Crystal; System; Method; Remark; E_bind (> 0 is attractive) for In_Hf^{+} + Ti_Hf^{0} → (In_Hf-Ti_Hf)^{+} [eV]
monoclinic hafnium(IV) oxide; In_Hf–Ti_Hf; HSE06; "the host may rearrange around In_Hf–Ti_Hf(+1); the host may rearrange around In_Hf(+1)"; 0.25